DFT results

At the PET-OMat-S (machine-learned potential) level, Sn2Hg6Se6TeS (space group Imm2) shows a ΔHf of -0.13 eV per atom.
According to HSE06+D3(BJ), ordered Mo0.25W0.75Te2 (space group Cm) (remark: doubtful: it includes the strain energy of another functional's geometry) has a ΔHf of -0.15 eV per atom.
At the DFT-PBEsol level, In4NPAs2 (space group P3m1) shows a ΔHf of 0.00 eV per atom.
At the PET-OMat-S (machine-learned potential) level, TiNbN (space group P4/nmm) shows a ΔHf of -1.13 eV per atom.
According to DFT-r2SCAN, RuNiAl2 (space group P4/mmm) has a ΔHf of -0.74 eV per atom.
According to DFT-r2SCAN, Au5YS4 (space group P-1) (remark: doubtful: it includes the strain energy of another functional's geometry) has a ΔHf of -0.57 eV per atom.
At the AM05 level, Ti3FeTe6 (space group R-3) (remark: doubtful: it includes the strain energy of another functional's geometry) shows a ΔHf of -0.58 eV per atom.
At the PET-OMat-S (machine-learned potential) level, Hf2LuCo9 (space group R-3m) shows a ΔHf of -0.29 eV per atom.
According to PET-OMAD-S (machine-learned potential), Zn2InAs2 (space group I4/mmm) has a ΔHf of -0.01 eV per atom.
According to SCAN+rVV10, La3Al15Hf5O37 (space group Cc) (remark: doubtful: it includes the strain energy of another functional's geometry) has a ΔHf of -3.49 eV per atom.
At the SCAN level, Au8SF6 (space group R-3) (remark: doubtful: it includes the strain energy of another functional's geometry) shows a ΔHf of -0.50 eV per atom.
According to PET-OMat-S (machine-learned potential), Mn4RhPt (space group F-43m) (remark: not the ground state) has a ΔHf of -0.05 eV per atom.